Calculated properties

compound	symmetry	case	functional	remark	result	experimental value
monoclinic NbWGe2Si2	C2/m	-	SevenNet-l3i5 (machine-learned potential)	-	shear modulus (Hill average) 94.22 GPa; Young's modulus (Hill average) 241.0 GPa; Poisson's ratio (Hill average) 0.279; longitudinal speed of sound in a polycrystal 5.901 km/s; transverse speed of sound in a polycrystal 3.267 km/s; elastic Debye temperature 439.5 K	-
IrCo5Al6	Cmmm	(010) surface, 18.2 Å film	HSE	doubtful: it includes the strain energy of another functional's geometry	surface energy 2.48 J/m²	-
monoclinic Pt2Fe2NiSi2	Cm	-	GGA-PBEsol	-	Poisson's ratio (Hill average) 0.349; longitudinal speed of sound in a polycrystal 5.071 km/s; transverse speed of sound in a polycrystal 2.442 km/s; elastic Debye temperature 353.3 K	-
famatinite-type InGa3P4	I-42m	Ge substituting for In, 1 in 4	HSE	-	calculated widest gap near the Fermi level 1.356 eV; calculated gap between filled and empty levels 0.000 eV	-
hexagonal MgRh2	P63/mmc	-	GGA-PBEsol	-	elastic constant C33 287.3 GPa; elastic constant C44 35.01 GPa; Poisson's ratio (Hill average) 0.346; longitudinal speed of sound in a polycrystal 5.532 km/s; transverse speed of sound in a polycrystal 2.685 km/s; elastic Debye temperature 360.1 K	-
orthorhombic Cd3HgTe4	Pmm2	V_Te× (next to 3 Cd and 1 Hg), 32-atom cell, from the pure elements	r2SCAN+SOC	doubtful: it includes the strain energy of another functional's geometry	defect formation energy 2.05 eV	-
orthorhombic InGa2AlP2As2	Fmm2	-	vdW-DF2	-	energy of mixing from Ga3AlP2As2 and In3AlP2As2 in the Fmm2 structure 8.372 meV/atom	-
orthorhombic Mg7AlPt4	Imma	far pair	MS-PBEl	-	density of states within about 0.4 eV of the Fermi level 0.322 states/eV per atom	-
TiTaMo2	P4mm	-	DFT-LDA	-	density of states within about 0.2 eV of the Fermi level 1.048 states/eV per atom; mean Fermi velocity 4.407 10⁵ m/s	-
tetragonal ZnAl2Se4 (zinc aluminum selenide)	I-42m	(101) facet, 9.7 Å film	HSE	-	calculated smallest direct gap 3.104 eV	bulk ZnAl2Se4 (I-4): band gap 3.5 eV (single crystal, 298 K)
TaMoO4	I41md	(100) surface, 3.4 Å film	mBEEF	-	work function 5.59 eV	-
monoclinic Pd6Au5Ag	P2/m	-	HSE	doubtful: it includes the strain energy of another functional's geometry	energy of formation -0.13 eV per atom	-
Nb3MoCo8	P3m1	-	r²SCAN	-	energy of formation -0.06 eV per atom	-
orthorhombic In3Al2B3P8	P222	-	MACE-MPA-0 (machine-learned potential)	-	shear modulus (Hill average) 34.59 GPa; Young's modulus (Hill average) 91.24 GPa; highest zone-centre vibration of the computed cell 494.9 cm⁻¹; Poisson's ratio (Hill average) 0.319; Vickers hardness (empirical estimate) 5.222 GPa; longitudinal speed of sound in a polycrystal 5.914 km/s	-
hexagonal Mg2RhSi	P63/mmc	(10-10) facet, 3.6 Å film	HSE	doubtful	density of states within about 0.2 eV of the Fermi level 0.264 states/eV per atom	-
hexagonal Bi2Ge3O9	P63/m	Ti_Bi, 1 in 4	HISS	doubtful	calculated widest gap near the Fermi level 4.070 eV	-
tetragonal Cs2ZnSnSe4	I-42m	-	DFT-LDA	-	energy of formation -0.83 eV per atom	-
rhombohedral In3Bi3S8	R-3m	Zn_In (6-fold site), 1 in 6	WC	-	density of states within about 0.4 eV of the Fermi level 0.202 states/eV per atom	-
cubic Pt2Al	Fm-3m	Pd_Pt, 1 in 16	MACE-MPA-0 (machine-learned potential)	-	substitution energy 0.15 eV	-
orthorhombic MgY2	Cmcm	(001) facet, 5.4 Å film	HSE	-	density of states within about 0.2 eV of the Fermi level 0.949 states/eV per atom	-
ZrTaCo4	F-43m	Ir substituting for Co, 1 in 16	HSE	doubtful: it includes the strain energy of another functional's geometry	substitution energy -1.47 eV	-
InB2P2As	P3m1	Se substituting for As, 1 in 4	TASK	-	density of states within about 0.4 eV of the Fermi level 0.155 states/eV per atom	-
orthorhombic Y3GaSe2	Immm	(010) facet, 14.4 Å film	optPBE-vdW	doubtful: it includes the strain energy of another functional's geometry	surface energy 0.78 J/m²	-
rhombohedral BaSr3O3	R3m	-	r²SCAN	-	mean electron mass 0.38 electron masses	-
TiSnPt2Se8	P3m1	neutral Sn-on-Pt antisite (site 1 of 2), 36-atom cell, from the pure elements	BEEF-vdW	doubtful: it includes the strain energy of another functional's geometry	defect formation energy 0.18 eV	-
tetragonal Fe3Al (triiron aluminide)	P4/mmm	Ru_Fe (next to 2 Al and 12 Fe), 1 in 24	DFT-LDA	-	density of states within about 0.4 eV of the Fermi level 1.115 states/eV per atom; spin polarisation near the Fermi level -18.28 %; net spin moment of the cell 48.49 μB; largest spin moment on one atom 2.430 μB	-
tetragonal Ba2CoZnN	P4/mmm	-	DFT-LDA	-	density of states within about 0.4 eV of the Fermi level 0.651 states/eV per atom	-
triclinic Sn2Pt2SSe7	P1	Se_Pt× (next to 6 Se), 36-atom cell	GW (G₀W₀@r2SCAN)	-	calculated widest gap near the Fermi level 1.173 eV; calculated gap between filled and empty levels 1.173 eV	-
beta′-Mg9Si5	-	-	r2SCAN+SOC	-	energy of formation -0.13 eV per atom	-
trigonal ScHf3C2S2	P3m1	-	MACE-MPA-0 (machine-learned potential)	-	bulk modulus 162 GPa	-
monoclinic Ag2Zn8Ga	C2/m	(001) facet, 6.3 Å film	r²SCAN	doubtful	density of states within about 0.2 eV of the Fermi level 0.250 states/eV per atom	-
gamma′-trinickel aluminide	-	Cu_Al, 1 in 8	DFT-LDA	doubtful: it includes the strain energy of another functional's geometry	substitution energy 2.28 eV	-